First-principles data

Formula	Space group	Theory	Result	experiment
Tl3IBrF	P2_1/m	r2SCAN+rVV10	energy above hull (E_hull) 11 meV atom⁻¹; E_coh per atom 2.99 eV per atom; density 7.50 g cm⁻³; formation enthalpy with spin-orbit coupling -1.094 eV per atom	-
Ba4Sb2O	P2_1/m	r2SCAN+rVV10	modulus of elasticity in shear 14.8 GPa; E 36.9 GPa; Poisson ratio 0.24; density 5.10 g cm⁻³; B 21.7 GPa; universal anisotropy index A^U 2.1	-
dicobalt diphosphate	P-1	r2SCAN+U shifted to the HSE06 gap	n (λ = 589 nm, E at 21° to a) 1.73; n at 589 nm along the indicatrix axis 25° from the crystallographic c axis 1.75; n(589 nm) at 22° from the b axis 1.76	-
intermetallic Pd3Pt2Cu3	Immm	DFT-r2SCAN	average volume per atom 14 A^3/atom	-
BiSiTe3	R-3	r2SCAN+rVV10 shifted to the HSE06 gap	ordinary refractive index at 589 nm 5.58; refractive index n in the crystallographic c direction at λ = 589 nm 4.68	-
copper chromium iridium oxide CuCrIrO6	Cc	r2SCAN+U	n(O 2p) per atom summed over filled states 4.8; mean energy of the filled oxygen 2p states measured from the valence band edge -3.82 eV	-
cubic barium plutonate	-	DFT-r2SCAN	formation enthalpy -3.3 eV per atom	BaPuO3 (phase not stated): formation enthalpy -1654.2 kJ/mol (single crystal, 298 K, calorimetry)
C6H4Cl2CuN2S	P2_1/m	DFT-HSE06	highest Cu on-site moment magnitude within atom-centered spheres 0.70 μB	-